Computed values

| compound | symmetry | case | method | result |
|---|---|---|---|---|
| cubic Al2 Gd3 Pd6(100) surface | #229 | - | r2SCAN | surface energy σ 1.4 J m⁻² |
| kesterite Ag2ZnSnTe4(100) surface | - | - | the study of adsorption in HSE06+D4 (starting from r²SCAN+rVV10's structures) | adsorption energy E_ads of CO calculated using HSE06 with the D4 dispersion correction -0.48 eV |
| monoclinic Co2 Fe8 Ga1 | #12 | - | r2SCAN | magnetic moment per atom 2.3 μB/atom |
| orthorhombic Ga2 Mg2 O5 | #57 | - | HSE06 | theoretical energy gap 4.3 eV |
| tetragonal Ag1 Cd1 In1 S3 | #122 | - | r²SCAN+rVV10 | rigidity modulus 14 GPa; elastic modulus 40 GPa |
| orthorhombic Al1 Cd1 S1 Sb1 | #29 | - | r²SCAN+rVV10 | V/N 27 Å³ per atom |
| trigonal Ba1 Mn1 O6 Te1 | #149 | - | r²SCAN, for its lowest face | surface energy 0.93 J m⁻²; ionization potential of the surface 3.68 eV |
| TmBiPo3 | R-3m | no spin | r²SCAN+rVV10 | V/N 37 Å³ per atom |
| tetragonal Al5 Sc1 Ti2 | #139 | O at an interstitial site (O_i) | r2SCAN | binding energy E_b of one inserted O atom 3.37 eV; partial atomic volume of a single added O atom 5.7 Å³; change in total magnetization of the cell upon insertion of one O atom 1.45 μB |
| inverse perovskite Ti3AlN | - | - | r2SCAN | bulk modulus 174 GPa |
| Zn2TeS | Cm | (010) surface | r²SCAN+rVV10 | surface energy σ 0.5 J m⁻² |
| monoclinic Ge3 Ni2 O8(100) surface | #12 | - | the study of adsorption in HSE06+D4 (starting from r²SCAN's structures) | adsorption energy E_ads of CO calculated using HSE06 with the D4 dispersion correction -0.62 eV |
| orthorhombic Al4 Rh2 Sc5(101) surface | #55 | - | r2SCAN | work function φ 3.5 eV |
| Pr2Sn2O7 pyrochlore | - | - | r²SCAN+rVV10 | V/N 14 Å³ per atom |
| Ho3FeB7 | Cmcm | - | r2SCAN | crystal density 8.50 g/cm³; E_hull (compound itself excluded from the hull) -9 meV per atom; density of states at the Fermi level 0.19 per eV per atom |
| rhombohedral Al1 As1 Ga1 P1 | #160 | - | r2SCAN | crystal density 3.89 g/cm³; E_hull (compound itself excluded from the hull) 15 meV per atom; atomization energy per atom 3.76 eV per atom |